According to r2SCAN, WMo3O8 [P1] has a compression modulus of 282 GPa. At the r2SCAN+rVV10 level, PtSnS [Pca2<sub>1</sub>, orthorhombic] shows a compression modulus of 132 GPa.